Simulation summary

## α-cristobalite SiO2(101) with 4.9 single silanols per nm², surface O atom (bonded to H and Si, and to Hf of the adsorbate; level with the adsorbate-free surface's top heavy atom) beside reacted Hf(OiPr)4 (turned into C12H29HfO4 (with H from the slab, on O)), coverage 0.61 per nm²
HSE06 ΔSCF on r2SCAN+rVV10 geometries results
remark: its lab check passed, but had no case like this; other products may be lower
O 1s binding energy (referenced to the vacuum level of the adsorbate-free surface, calibrated to one measured line): 538.81 eV
O 1s relative binding energy (substrate line set to zero): 0.86 eV